Calculated properties

crystal & symmetry & system & theory & remark & result \\
\hline
VPtSSe3 & P3m1 & - & r²SCAN+D3(BJ) & - & volume 20.1 Å³/atom \\
W$_{2}$CoNi$_{4}$Cu intermetallic & P4/mmm & - & PBEsol & - & density of states within about 0.2 eV of the Fermi level 1.871 states/eV per atom \\
BaSrTl4Se4 & P2/m & - & revM06 & - & calculated smallest direct gap 3.240 eV \\
AlGaHgSe$_{2}$Te$_{2}$ & C2 & - & r2SCAN & doubtful & electron effective mass 0.17 m_e \\
tin carbide SnC & Imm2 & - & HSE06 & - & calculated band gap 0.00 eV \\
Pd4In2SnSb & Pm & - & PBEsol & - & volume 18.8 Å³/atom \\
manganese carbonate & P2/c, #13 & collinear up-up-down state & PBEsol & - & magnetic moment 0.33 μB/atom \\
KReBr6 & R-3 & - & SCAN & - & density of states within about 0.2 eV of the Fermi level 0.331 states/eV per atom; spin polarisation near the Fermi level 99.96 %; largest spin moment on one atom 1.698 μB \\